DFT results

C₆H₁₀O₃ (P3₂), at p = 4 GPa by HSE06+D3(BJ) → theoretical E_g (direct) 6.201 eV